| formula | space group | system | theory | result |
|---|---|---|---|---|
| ZnInGaO4 | R3m | interstitial Co | DFT-r2SCAN | net atomic charge of Co from Bader analysis, defect charge state +3 1.35 e; net atomic charge of Co from Bader analysis, defect charge state +2 1.24 e; net atomic charge of Co from Bader analysis, defect charge state +1 0.74 e |
| CoCl2(10-14) with one added CoCl2 unit | - | added Co atom (originally bonded to 4 Cl) carrying 1 PEt3, 1.49 nm² cell | r²SCAN+rVV10 | Co Bader charge 1.02 e; total Bader charge of the ligands 0.29 e; outward shift of the Co atom 0.85 Å; length of the shortest bond between Co and a surface atom 2.23 Å; number of surface atoms still bonded to the Co atom 3 |